ωB97M-V/SMD//B3LYP-D4 with no outer waters run on aqueous species In(C2H4N4)(OH)(H2O)4²⁺, octahedral, singlet, ligand bound by 1 ring N, protonated at ring N; ligand, in any protonation state: 3-amino-1,2,4-triazole finished: Wiberg bond order from In to the ligand's ring N = 0.41, Wiberg bond order from In to hydroxide = 0.57, lowest Wiberg bond order from In to water = 0.28, highest Wiberg bond order from In to water = 0.29
ωB97M-V/SMD//B3LYP-D4 with no outer waters run on aqueous [In(C6H4N3)(H2O)6]²⁺, pentagonal bipyramidal, singlet, ligand bound by 1 ring N; ligand, in any protonation state: benzotriazole finished: Wiberg bond order from In to the ligand's ring N = 0.48, lowest Wiberg bond order from In to water = 0.24, highest Wiberg bond order from In to water = 0.33
ωB97M-V/SMD//B3LYP-D4 with no outer waters run on aqueous [In(C3H4N2)(OH)(H2O)4]²⁺, octahedral, singlet, ligand bound by 1 ring N, protonated at ring N; ligand, in any protonation state: pyrazole finished: Wiberg bond order from In to the ligand's ring N = 0.40, Wiberg bond order from In to hydroxide = 0.58, lowest Wiberg bond order from In to water = 0.28, highest Wiberg bond order from In to water = 0.29